Computed values

Q: What does PBEsol give for TiTaC (Imma, orthorhombic) (biaxially strained by +2.25% in the (001) plane) (remark: doubtful: the average over energy may be far from the value at the Fermi level itself, and can even change the other way)?
A: The density of states within about 0.4 eV of the Fermi energy is 0.608 states/eV per atom.

Task: estimate the PBEsol result for CrNbN₂ (P6̄m2, hexagonal) (↑↓↑↓ spin stacking of (101̄1) planes).
Answer: density of states within about 0.4 eV of the Fermi energy 0.579 states/eV per atom, highest spin moment of any atom 0.691 μ_B and energy relative to the FM-initialized state -6.94 meV per Cr atom

Q: What does PBE+D3(BJ) give for TiWMo₂Se₆Te₂ (Cm, monoclinic) (biaxially strained by +1% in the (100) plane)?
A: The density of states within about 0.4 eV of the Fermi energy is 0.363 states/eV per atom, the strain-induced change in total energy is 2.020 meV per atom and the average in-plane normal stress (+ tensile, − compressive) is 1.655 GPa.

Task: estimate the vdW-DF-cx result for ordered Ga₁.₅Al₀.₅BP₃ (P6̄m2, hexagonal).
Answer: density of states within about 0.4 eV of the Fermi energy 0.328 states/eV per atom

Q: What does LDA give for CrPdOSe (Pm, monoclinic) (uniaxial strain ε = -0.8% along [001])?
A: The density of states within about 0.4 eV of the Fermi energy is 0.647 states/eV per atom, the highest spin moment of any atom is 1.722 μ_B, the strain-induced change in total energy is 0.626 meV per atom and the σ (uniaxial, tension positive) is -1.757 GPa.

Task: estimate the PBEsol result for LuScNi4O8 (C2/m).
Answer: density of states within about 0.4 eV of the Fermi energy 0.394 states/eV per atom

Task: estimate the PBE result for RhCoCuNi (Cm, monoclinic).
Answer: density of states within about 0.4 eV of the Fermi energy 1.289 states/eV per atom, degree of spin polarisation around E_F -48.58 %, highest spin moment of any atom 1.916 μ_B and energy per atom referenced to the Pmm2-ordered phase with 50% unlike pairs -17.28 meV per atom